First-principles data

| formula | system | functional | remark | ΔE of dissociation at 0 K [eV] |
|---|---|---|---|---|
| gas-phase dissociation Zn(OtBu)2⁻ → Zn(OtBu) + OtBu⁻ | - | ωB97M-V//ωB97X-D3(BJ) | not checked against measurements | 2.37 |
| the gas-phase dissociation CHF2OCH3⁻ (in loosely held pieces) → CH3OCHF + F⁻ | parent molecule: difluoromethyl methyl ether | ωB97M-V//ωB97X-D3(BJ) | not checked against measurements; the ion is at best metastable | 1.94 |
| gas-phase cleavage of the parent ion TaCl(OH)⁺ into the fragment ion Ta(OH)⁺ and atomic Cl | - | ωB97M-V//ωB97X-D3(BJ) | not checked against measurements; a ground state's spin is unsure | 4.77 |
| gas-phase dissociation GeCl3(NMe2)⁻ → GeCl2(NMe2) + Cl⁻ | - | ωB97M-V//ωB97X-D3(BJ) | not checked against measurements | 1.59 |
| gas-phase dissociation InMe(NCO)⁺ → InMe + NCO⁺ | - | ωB97M-V//ωB97X-D3(BJ) | not checked against measurements | 7.31 |
| gas-phase dissociation Ga(Me-amd)⁺ → Ga + Me-amd⁺ (rearranged) | Me-amd: N,N'-dimethylacetamidinato | ωB97M-V//ωB97X-D3(BJ) | not checked against measurements | 4.47 |
| Br⁻ formation from gas-phase MnBr(CO)⁻ by neutral loss of Mn(CO) | - | ωB97M-V//ωB97X-D3(BJ) | not checked against measurements; spin-contaminated; the ion may have a lower form; a ligand is only loosely held, with no true bond | 1.19 |
| gas-phase dissociation ZrF4(NCMe)⁻ → ZrF3(NCMe) + F⁻ | NCMe: acetonitrile | ωB97M-V//ωB97X-D3(BJ) | not checked against measurements | 4.05 |
| the gas-phase dissociation IrS3⁻ → IrS2 + S⁻ | - | ωB97M-V//ωB97X-D3(BJ) | not checked against measurements; spin-contaminated | 4.82 |
| reaction CF2BrCF2Br⁺(g) → CF2BrCF2(g) + Br⁺(g) | parent molecule: 1,2-dibromotetrafluoroethane | ωB97M-V//ωB97X-D3(BJ) | not checked against measurements | 4.00 |
| the gas-phase dissociation Hacac⁻ → CH3C(OH)CHCO + CH3⁻ | parent molecule: acetylacetone (enol) | ωB97M-V//ωB97X-D3(BJ) | not checked against measurements; more diffuse functions might bind the anion more; the ion is at best metastable; a dipole-bound anion wouldn't show in this basis | 3.56 |
| the gas-phase dissociation SiHFI2⁺ → SiFI2⁺ + H | - | ωB97M-V//ωB97X-D3(BJ) | not checked against measurements | 1.73 |